Calculated properties

## wurtzite Al0.67Sc0.33N(0001) capacitor with short-circuited Mo(110) electrodes, 8 cation planes thick, ordered alloy with zigzag chains of the rarer cation, bcc Mo strained to fit the film, abrupt single-domain model, with 1/3 H added for each outermost cation at its top interface, polarized toward the top interface
HSE06 band edges on the r2SCAN+rVV10 line-up results
remark: this method missed its lab check
n-type SBH (polarization away from the interface): 1.43 eV
n-type Schottky barrier with polarisation pointing towards the interface: 1.73 eV
hole barrier Φ_h at the interface with negative bound polarization charge: 2.84 eV
φ_Bp at the interface where P points from the film into the electrode: 2.54 eV

## ferroelectric o-phase (Pca21) Hf0.5Zr0.5O2 (001) layer between two grounded Ti-terminated TiN (111) contacts, 8 cation planes thick, ordered alloy, rock-salt TiN strained to fit the film, abrupt single-domain model, polarization counted from cubic fluorite, with 1/2 O removed and 1/2 N added for each outermost cation at its top interface, polarized away from the top interface
spin-polarized r2SCAN+rVV10 on geometries relaxed without spin results
remark: the same calculation in HSE06 missed its lab check; the film became distorted at an interface
n-type SBH (polarization away from the interface): 1.11 eV
n-type Schottky barrier with polarisation pointing towards the interface: 0.39 eV
hole barrier Φ_h at the interface with negative bound polarization charge: 3.47 eV
φ_Bp at the interface where P points from the film into the electrode: 4.19 eV